1. lithium vanadium oxide Li₈VO₆ [R3̄], -2% biaxial strain parallel to (0001): PBE cell volume per atom 8.1 Å^3/atom
2. LiYSeTe [P3m1]: PBE calculated bandgap energy 1.04 eV